| formula | space group | system | theory | result |
|---|---|---|---|---|
| HgZn7S4Te4 | P3m1 | As substituting for Te (site 4 of 4), 1 in 12 | B3LYP | computed gap between filled and empty levels 0.000 eV |
| TaNb2WS8 | Pmm2 | Cl substituting for S (next to 1 Nb and 2 Ta), 1 in 16 | rVV10 | density of states within about 0.4 eV of the Fermi level 0.478 states/eV per atom |